First-principles data

A recoiling B atom in BN (hexagonal BN structure, bonded to 3 N, 192-atom cell at 0 K, at r2SCAN+rVV10's lattice, kicked along [0.82 0.18 -1 0.92], 69° from pointing at a bonded neighbour, on a line that passes 0.7 Å from the B atom 4.3 Å ahead, one trajectory after a recoil of 35.7 eV) was studied in r2SCAN molecular dynamics, where its potential energy over the perfect crystal's (at 256.26 fs) equals 18.99 eV.

A primary knock-on nitrogen atom in Si2N2O (sinoite structure with c < b < a, coordination 3 Si, 200-atom supercell at 0 K, recoil ≈3° away from [-100], 76° from the nearest bond vector, path missing the N atom 3.9 Å ahead by 0.2 Å, one trajectory with a 18.8 eV recoil) was studied in r2SCAN molecular dynamics, where its potential energy over the perfect crystal's (at 27.24 fs) equals 12.90 eV, its potential energy over the perfect crystal's (at 39.48 fs) equals 16.19 eV, its potential energy over the perfect crystal's (at 59.79 fs) equals 14.61 eV, its potential energy over the perfect crystal's (at 86.94 fs) equals 13.64 eV, its potential energy over the perfect crystal's (at 131.38 fs) equals 13.53 eV and its potential energy over the perfect crystal's (at 194.34 fs) equals 12.95 eV.

A primary knock-on gallium atom in InGaAs2 (single 15.7 eV PKA trajectory in CuAu-ordered zinc blende, 144-atom cell, T = 0 K, struck atom bonded to 4 As, kick [-0.61 -1 0.69] at 12° from the nearest bond, line passing 0.5 Å from the As atom 2.4 Å ahead) was studied in RPBE on r2SCAN geometries (remark: not checked against measurements), where its potential energy over the perfect crystal's (at the trajectory's highest frame) equals 11.77 eV.

Within RPBE on r2SCAN geometries, a primary knock-on oxygen atom in SiO2 (low-quartz structure, struck atom bound to 2 Si, 0 K box of 180 atoms, launched with 51.4 eV of kinetic energy at one neighbour ca. 3° off their bond line, 3° off a direct hit on a bonded atom and 71° off the c axis, Si lying 1.6 Å ahead at a lateral offset of 0.1 Å, one simulation) (remark: not checked against measurements; the pseudopotentials are a few % off in the closest collision) is found to have a potential energy over the perfect crystal's (at the trajectory's highest frame) of 35.22 eV.

Within r2SCAN molecular dynamics, a primary knock-on aluminum atom in cubic AlAs [F-43m] (E_PKA = 22.6 eV, one run, T = 0 K, 144 atoms, CN = 4 (As), initial velocity along [-1 -0.72 0.65], 11° off the PKA→bonded neighbor vector, impact parameter b = 0.5 Å to As 2.4 Å ahead) is found to have a potential energy over the perfect crystal's (at 37.59 fs) of 7.86 eV, a potential energy over the perfect crystal's (at 54.05 fs) of 9.88 eV, a potential energy over the perfect crystal's (at 81.35 fs) of 13.14 eV, a potential energy over the perfect crystal's (at 123.89 fs) of 17.82 eV, a potential energy over the perfect crystal's (at 182.15 fs) of 18.31 eV and a potential energy over the perfect crystal's (at 272.01 fs) of 14.49 eV.